- Mg3WN4 (P63mc, hexagonal): HSE06 formation energy -0.90 eV/atom
- La4Te3(100) slab (I-43d, cubic): r2SCAN+rVV10 surface energy 0.93 J/m2
- PmAlO3 (I4/mcm, tetragonal), H_i: r²SCAN (remark: 4f moments left out) binding energy of one added H atom -3.52 eV, volume that one added H atom takes up 5.1 Å³, change of the cell's net moment with one H atom added 1 μB
- Dy2O3 (Ia-3), Ca on Dy's site: the study of a defect (r2SCAN, against HSE06's band edges, with one trapped carrier's self-interaction removed) dopant's formation energy in mid-gap -0.21 eV